First-principles data

formula  space group  system  functional  remark  result
TlDySe2  R-3m  holes  r²SCAN+SOC  -  thermoelectric power (TEP) at room temperature with doping of 1e+18 per cubic centimetre 336 μV/K; thermoelectric power (TEP) at room temperature with doping of 1e+19 per cubic centimetre 154 μV/K; thermoelectric power (TEP) at room temperature with doping of 1e+20 per cubic centimetre 45 μV/K
In2Se2S  C2/m  holes  r²SCAN+SOC  -  thermoelectric power (TEP) at room temperature with doping of 1e+18 per cubic centimetre 658 μV/K; thermoelectric power (TEP) at room temperature with doping of 1e+19 per cubic centimetre 460 μV/K; thermoelectric power (TEP) at room temperature with doping of 1e+20 per cubic centimetre 264 μV/K; thermoelectric power (TEP) at room temperature with doping of 1e+21 per cubic centimetre 81 μV/K
strontium dihydroxide  Pnma  electrons  HSE06+SOC  -  thermoelectric power (TEP) at room temperature with doping of 1e+18 per cubic centimetre -395 μV/K; thermoelectric power (TEP) at room temperature with doping of 1e+19 per cubic centimetre -205 μV/K; thermoelectric power (TEP) at room temperature with doping of 1e+20 per cubic centimetre -64 μV/K
chromium dinitride  P-6m2  electrons  HSE06+SOC  -  thermoelectric power (TEP) at room temperature with doping of 1e+18 per cubic centimetre -503 μV/K; thermoelectric power (TEP) at room temperature with doping of 1e+19 per cubic centimetre -308 μV/K; thermoelectric power (TEP) at room temperature with doping of 1e+20 per cubic centimetre -134 μV/K; thermoelectric power (TEP) at room temperature with doping of 1e+21 per cubic centimetre -42 μV/K
BiPd2O4  P-1  electrons  HSE06+SOC  -  thermoelectric power (TEP) at room temperature with doping of 1e+18 per cubic centimetre -614 μV/K; thermoelectric power (TEP) at room temperature with doping of 1e+19 per cubic centimetre -417 μV/K; thermoelectric power (TEP) at room temperature with doping of 1e+20 per cubic centimetre -224 μV/K; thermoelectric power (TEP) at room temperature with doping of 1e+21 per cubic centimetre -76 μV/K
Ba2LaAg5Se6  C2/m  holes  r²SCAN+SOC  -  thermoelectric power (TEP) at room temperature with doping of 1e+18 per cubic centimetre 475 μV/K; thermoelectric power (TEP) at room temperature with doping of 1e+19 per cubic centimetre 281 μV/K; thermoelectric power (TEP) at room temperature with doping of 1e+20 per cubic centimetre 117 μV/K; thermoelectric power (TEP) at room temperature with doping of 1e+21 per cubic centimetre 38 μV/K
bradleyite (Na3Mg(CO3)(PO4))  -  holes  r²SCAN+SOC  The holes are so heavy that they may hop rather than move in bands, which the calculation assumes  thermoelectric power (TEP) at room temperature with doping of 1e+18 per cubic centimetre 772 μV/K; thermoelectric power (TEP) at room temperature with doping of 1e+19 per cubic centimetre 574 μV/K; thermoelectric power (TEP) at room temperature with doping of 1e+20 per cubic centimetre 376 μV/K; thermoelectric power (TEP) at room temperature with doping of 1e+21 per cubic centimetre 182 μV/K
PbZrO3  Pba2  electrons  HSE06+SOC  -  thermoelectric power (TEP) at room temperature with doping of 1e+18 per cubic centimetre -468 μV/K; thermoelectric power (TEP) at room temperature with doping of 1e+19 per cubic centimetre -275 μV/K; thermoelectric power (TEP) at room temperature with doping of 1e+20 per cubic centimetre -109 μV/K; thermoelectric power (TEP) at room temperature with doping of 1e+21 per cubic centimetre -27 μV/K
Sc2GeTe4  C2/m  electrons  HSE06+SOC  -  thermoelectric power (TEP) at room temperature with doping of 1e+18 per cubic centimetre -476 μV/K; thermoelectric power (TEP) at room temperature with doping of 1e+19 per cubic centimetre -286 μV/K; thermoelectric power (TEP) at room temperature with doping of 1e+20 per cubic centimetre -138 μV/K; thermoelectric power (TEP) at room temperature with doping of 1e+21 per cubic centimetre -31 μV/K
SrP  P-62m  holes  r²SCAN+SOC  The undoped crystal's own electrons and holes change the coefficient by 10 μV/K or more up to 10¹⁹ per cm³ at 900 K, and the second set's often at heavier doping and lower temperature too. Those values hang on the gap, and on giving electrons and holes the same relaxation time. r2SCAN usually makes a gap too narrow. HSE06 gives these bands a gap of 1.12 eV  thermoelectric power (TEP) at room temperature with doping of 1e+18 per cubic centimetre 485 μV/K; thermoelectric power (TEP) at room temperature with doping of 1e+19 per cubic centimetre 293 μV/K; thermoelectric power (TEP) at room temperature with doping of 1e+20 per cubic centimetre 128 μV/K; thermoelectric power (TEP) at room temperature with doping of 1e+21 per cubic centimetre 35 μV/K
gallium sesquitelluride  Imm2  electrons  HSE06+SOC  -  thermoelectric power (TEP) at room temperature with doping of 1e+18 per cubic centimetre -477 μV/K; thermoelectric power (TEP) at room temperature with doping of 1e+19 per cubic centimetre -284 μV/K; thermoelectric power (TEP) at room temperature with doping of 1e+20 per cubic centimetre -121 μV/K; thermoelectric power (TEP) at room temperature with doping of 1e+21 per cubic centimetre -46 μV/K
olivine magnesium orthogermanate  -  electrons  HSE06+SOC  -  thermoelectric power (TEP) at room temperature with doping of 1e+18 per cubic centimetre -373 μV/K; thermoelectric power (TEP) at room temperature with doping of 1e+19 per cubic centimetre -185 μV/K; thermoelectric power (TEP) at room temperature with doping of 1e+20 per cubic centimetre -55 μV/K
Y4Te3S4  C2/m  holes  r²SCAN+SOC  -  thermoelectric power (TEP) at room temperature with doping of 1e+18 per cubic centimetre 608 μV/K; thermoelectric power (TEP) at room temperature with doping of 1e+19 per cubic centimetre 411 μV/K; thermoelectric power (TEP) at room temperature with doping of 1e+20 per cubic centimetre 222 μV/K; thermoelectric power (TEP) at room temperature with doping of 1e+21 per cubic centimetre 73 μV/K
α-germanium(II) selenide  -  electrons  HSE06+SOC  -  thermoelectric power (TEP) at room temperature with doping of 1e+18 per cubic centimetre -496 μV/K; thermoelectric power (TEP) at room temperature with doping of 1e+19 per cubic centimetre -308 μV/K; thermoelectric power (TEP) at room temperature with doping of 1e+20 per cubic centimetre -163 μV/K; thermoelectric power (TEP) at room temperature with doping of 1e+21 per cubic centimetre -43 μV/K
CaPdBN  P4/nmm  electrons  HSE06+SOC  -  thermoelectric power (TEP) at room temperature with doping of 1e+18 per cubic centimetre -42 μV/K; thermoelectric power (TEP) at room temperature with doping of 1e+19 per cubic centimetre -73 μV/K; thermoelectric power (TEP) at room temperature with doping of 1e+20 per cubic centimetre -98 μV/K; thermoelectric power (TEP) at room temperature with doping of 1e+21 per cubic centimetre -41 μV/K
CsH2PO4  P21  holes  HSE06+SOC  The holes are so heavy that they may hop rather than move in bands, which the calculation assumes  thermoelectric power (TEP) at room temperature with doping of 1e+18 per cubic centimetre 755 μV/K; thermoelectric power (TEP) at room temperature with doping of 1e+19 per cubic centimetre 556 μV/K; thermoelectric power (TEP) at room temperature with doping of 1e+20 per cubic centimetre 358 μV/K; thermoelectric power (TEP) at room temperature with doping of 1e+21 per cubic centimetre 163 μV/K
CaBiSbO6  P-31c  electrons  r²SCAN+SOC  -  thermoelectric power (TEP) at room temperature with doping of 1e+18 per cubic centimetre -397 μV/K; thermoelectric power (TEP) at room temperature with doping of 1e+19 per cubic centimetre -207 μV/K; thermoelectric power (TEP) at room temperature with doping of 1e+20 per cubic centimetre -67 μV/K
Cd2TeS  R3m  electrons  r²SCAN+SOC  The undoped crystal's own electrons and holes change the coefficient by 10 μV/K or more up to 10¹⁸ per cm³ at 600 K and up to 10¹⁹ at 900 K, and the second set's often at heavier doping and lower temperature too. Those values hang on the gap, and on giving electrons and holes the same relaxation time. r2SCAN usually makes a gap too narrow. HSE06 gives these bands a gap of 0.59 eV  thermoelectric power (TEP) at room temperature with doping of 1e+18 per cubic centimetre -214 μV/K; thermoelectric power (TEP) at room temperature with doping of 1e+19 per cubic centimetre -79 μV/K; thermoelectric power (TEP) at room temperature with doping of 1e+20 per cubic centimetre -26 μV/K
orthorhombic antimony(III) selenide  -  holes  HSE06+SOC  -  thermoelectric power (TEP) at room temperature with doping of 1e+18 per cubic centimetre 588 μV/K; thermoelectric power (TEP) at room temperature with doping of 1e+19 per cubic centimetre 390 μV/K; thermoelectric power (TEP) at room temperature with doping of 1e+20 per cubic centimetre 194 μV/K; thermoelectric power (TEP) at room temperature with doping of 1e+21 per cubic centimetre 39 μV/K
SrSnF6  Fm-3m  electrons  r²SCAN+SOC  -  thermoelectric power (TEP) at room temperature with doping of 1e+18 per cubic centimetre -450 μV/K; thermoelectric power (TEP) at room temperature with doping of 1e+19 per cubic centimetre -256 μV/K; thermoelectric power (TEP) at room temperature with doping of 1e+20 per cubic centimetre -94 μV/K; thermoelectric power (TEP) at room temperature with doping of 1e+21 per cubic centimetre -22 μV/K
GaAl2N3  Cc  electrons  r²SCAN+SOC  -  thermoelectric power (TEP) at room temperature with doping of 1e+18 per cubic centimetre -373 μV/K; thermoelectric power (TEP) at room temperature with doping of 1e+19 per cubic centimetre -206 μV/K; thermoelectric power (TEP) at room temperature with doping of 1e+20 per cubic centimetre -104 μV/K; thermoelectric power (TEP) at room temperature with doping of 1e+21 per cubic centimetre -30 μV/K
PbFCl-type terbium oxide chloride  -  electrons  r²SCAN+SOC  -  thermoelectric power (TEP) at room temperature with doping of 1e+18 per cubic centimetre -410 μV/K; thermoelectric power (TEP) at room temperature with doping of 1e+19 per cubic centimetre -218 μV/K; thermoelectric power (TEP) at room temperature with doping of 1e+20 per cubic centimetre -73 μV/K; thermoelectric power (TEP) at room temperature with doping of 1e+21 per cubic centimetre -81 μV/K
wurtzite AlSb  P63mc  electrons  HSE06+SOC  -  thermoelectric power (TEP) at room temperature with doping of 1e+18 per cubic centimetre -592 μV/K; thermoelectric power (TEP) at room temperature with doping of 1e+19 per cubic centimetre -396 μV/K; thermoelectric power (TEP) at room temperature with doping of 1e+20 per cubic centimetre -212 μV/K; thermoelectric power (TEP) at room temperature with doping of 1e+21 per cubic centimetre -61 μV/K
Cu4TiS4  I-42m  electrons  r²SCAN+SOC  -  thermoelectric power (TEP) at room temperature with doping of 1e+18 per cubic centimetre -623 μV/K; thermoelectric power (TEP) at room temperature with doping of 1e+19 per cubic centimetre -425 μV/K; thermoelectric power (TEP) at room temperature with doping of 1e+20 per cubic centimetre -233 μV/K; thermoelectric power (TEP) at room temperature with doping of 1e+21 per cubic centimetre -71 μV/K